We ran PBEsol ΔSCF on r²SCAN+rVV10 geometries on a surface In atom (bonded to 4 O, and to Cl of the adsorbate; 1.1 Å below the adsorbate-free surface's top heavy atom) beside intact adsorbed GaCl3 on bare amorphous InGaZnO4 (coverage 0.86 per nm²) (remark: its lab check passed, but had no case like this; one small patch, and a learned potential made the glass; partly dissociated, with a bond stretched by over 18%) and found that its core-level In 3d5/2 binding-energy shift (relative to the substrate's own line) is 0.13 eV.